- product complex of the gas-phase ligand exchange Cu(dmap)2 + BCl3 → Cu(dmap)Cl + BCl2OCH(CH2N(CH3)2)(CH3), doublet; dmap: 1-dimethylamino-2-propoxide: ωB97X-D3(BJ) boron–oxygen distance for the bond that the reaction forms 1.43 Å, Mayer bond order (MBO) of the B–O bond created during the reaction 1.73
- transition state of the gas-phase ligand exchange Rh(hfac)(CO)2 + BH3 → RhH(CO)2 + BH2OC(CF3)(CHC(CF3)(O)), singlet path, step 2 of 2; hfac: hexafluoroacetylacetonate: ωB97X-D3(BJ) boron–oxygen distance for the bond that the reaction forms 1.49 Å, Mayer bond order (MBO) of the B–O bond created during the reaction 0.85
- the reactant complex of the gas-phase ligand exchange Pt(acac)2 + BCl3 → Pt(acac)Cl + BCl2OC(CH3)(CHC(CH3)(O)), singlet; acac: acetylacetonate: ωB97X-D3(BJ) boron–oxygen distance for the bond that the reaction forms 1.57 Å, Mayer bond order (MBO) of the B–O bond created during the reaction 0.66